Simulation summary

Ta(N(CH3)2)(NH)(ad) → Ta(NH)(ad) + N(CH3)2(ad) (ε-TaN(10-11) slab, N termination)
functional: RPBE//rev-vdW-DF2
remark: this method puts whole depositions too far uphill
energy of reaction with all species adsorbed separately: 0.05 eV

methylated amorphous SiO2 (a model of SiOCH), with 2.8 Si-CH3 and 1.4 OH per nm², reaction O-H* + CoCp2 → O-Co(C5H5)* + CpH (CoCp2 = bis(cyclopentadienyl)cobalt) at a full inhibitor layer of bis(dimethylamino)dimethylsilane (bound by SiMe2(NMe2)2 + H* → SiC4H12N* + C2H7N; 0.7 per nm²), 1.45 nm² cell
functional: HSE06-D3(BJ)//r2SCAN+rVV10
remark: not checked against measurements; its electronic state is in doubt; one patch of a glass that a learned potential made; the slab may have a lower form
ΔE_rxn (separated reactants → separated products): 1.29 eV

BH* → B* + H* on Mo(321)
functional: RPBE//rev-vdW-DF2
remark: not checked against measurements
energy of reaction with all species adsorbed separately: -0.04 eV

elementary step CHCHCHCHCO* + * → CCHCHCHCO* + H* on Rh(111)
functional: rev-vdW-DF2
remark: not checked against measurements
energy of reaction with all species adsorbed separately: 0.01 eV

reaction Al(CH2CHCH2)(N(CH3)2)* → Al(N(CH3)2)* + CH2CHCH2* on Al/Ni-terminated NiAl(110)
functional: RPBE//rev-vdW-DF2
remark: this method puts whole depositions too far uphill
energy of reaction with all species adsorbed separately: 0.36 eV

conversion of surface-bound cyclo[CCHCHCHCHCH] to cyclo[CCCHCHCHCH] by O adatoms, with OH* as co-product, on Ru(10-11)
functional: optB88-vdW//rev-vdW-DF2
remark: not checked against measurements
energy of reaction with all species adsorbed separately: 0.36 eV

ZnCl + H → Zn + HCl (all species adsorbed on Ir(111))
functional: rev-vdW-DF2
remark: this method puts whole depositions too far uphill
energy of reaction with all species adsorbed separately: 1.36 eV

amorphous Si3N4 with 4.3 NH2 and 4.3 NH per nm², etch step (*N)3SiF + H2O(g) → (*N)2SiF(OH) + *NH (H2O breaking the Si-N back bond), at a site where one Si atom starts bonded to F at 1.59, N at 1.73, N at 1.76, N at 1.78 Å, 1.16 nm² cell
functional: r2SCAN+rVV10
remark: not checked against measurements; its edge-sharing tetrahedra may be unusually reactive; one patch of a glass that a learned potential made; one site of one small amorphous model; the surface is metastable, as it has a lower form
reaction energy referenced to the separated reactants: -1.65 eV

amorphous Al2O3 with 7.2 OH/nm², reaction O-H* + MoCl5 → O-MoCl4* + HCl at a full inhibitor layer of butylsilane (bound by SiH3(nBu) + H* → SiC4H11* + H2; 2.7 per nm²), 1.11 nm² cell
functional: rev-vdW-DF2//r2SCAN+rVV10
remark: not checked against measurements; one patch of a glass that a learned potential made; the separated products may be too high; the slab has a lower form
ΔE_rxn (separated reactants → separated products): -0.20 eV

the reaction BHCl* → BH* + Cl* on Cu(111)
functional: optB88-vdW//rev-vdW-DF2
remark: not checked against measurements
energy of reaction with all species adsorbed separately: 0.02 eV

amorphous Si2N2O substrate exposing 1.7 NH2, 3.4 OH and 3.4 NH sites per square nanometer, reaction O-H* + Si3H8 → O-SiH2(SiH3)* + SiH4, 1.18 nm² cell
functional: HSE06-D3(BJ)//r2SCAN+rVV10
remark: not checked against measurements; its edge-sharing tetrahedra may be unusually reactive; one patch of a glass that a learned potential made; the slab has a lower form
final-state energy with products adsorbed, relative to reactants at infinite separation: -1.26 eV
ΔE_rxn (separated reactants → separated products): -1.18 eV
energy cost of desorbing the volatile by-product: 0.08 eV

step Ni(CH3N(CH2)CH2CH2N(CH3)CH3)Cl2* → NiCl2* + CH3N(CH2)CH2CH2N(CH3)CH3* on the Ni/Si-terminated NiSi(111) surface
functional: rev-vdW-DF2
remark: this method puts whole depositions too far uphill
energy of reaction with all species adsorbed separately: -0.26 eV

CH3NCCH2* → CH3NC* + CH2* reaction on silicon-terminated MnP-type RhSi(011) (axes b < a < c)
functional: optB88-vdW//rev-vdW-DF2
remark: not checked against measurements
energy of reaction with all species adsorbed separately: 0.79 eV

Ru–ligand bond scission in Ru(CH3C(O)CC(CH3)O)* forming Ru* and CH3C(O)CC(CH3)O* on RuAl(100) with Al termination
functional: rev-vdW-DF2
remark: this method puts whole depositions too far uphill
energy of reaction with all species adsorbed separately: -0.36 eV

amorphous HfO2 with 6.7 OH per nm², reaction O-H* + HfCl4 → O-HfCl3* + HCl at a full inhibitor layer of butylamine (bound by BuNH2 + OH* → C4H10N* + H2O; 4.2 per nm²), less one molecule per cell,, 1.19 nm² cell
functional: HSE06-D3(BJ)//r2SCAN+rVV10
remark: not checked against measurements; one patch of a glass that a learned potential made
final-state energy with products adsorbed, relative to reactants at infinite separation: -1.16 eV

dissociation step Mo(HI)NI2(ad) → MoNI2(ad) + HI(ad) on β-Mo2N(001) with mixed Mo/N termination
functional: rev-vdW-DF2
remark: this method puts whole depositions too far uphill
energy of reaction with all species adsorbed separately: -0.29 eV